First-principles data

At the RPBE level, diffusion of Al within the plane of the Σ3 (112)/[1-10] symmetric tilt GB of FCC Rh (remark: the same calculation in r2SCAN missed its lab check) shows a vacancy-mediated migration barrier of substitutional Al on Rh sites along [1-10], as an Al–vacancy pair of 0.85 eV, a vacancy-mediated migration barrier of substitutional Al on Rh sites along [11-1], as an Al–vacancy pair of 0.92 eV, a migration activation energy E_m of interstitial(cy) Al parallel to [1-10] of 1.02 eV and a migration activation energy E_m of interstitial(cy) Al parallel to [11-1] of 1.58 eV.